Calculated properties

crystal  case  theory  remark  ΔE for desorbing both volatile reaction products [eV]
hydroxylated β-Ga2O3(010) with 5.8 μ1-OH and 5.8 μ-OH per nm²  etch step *Ga + *OH + HF(g) + H2O(g) → *Ga-F + H2O(g) + H2O(g) (HF turning OH into H2O, with H2O as the proton's relay), supercell cross-section 1.37 nm²  HSE06-D3(BJ)//r2SCAN+rVV10  not checked against measurements; a better way to the gas may need less  1.90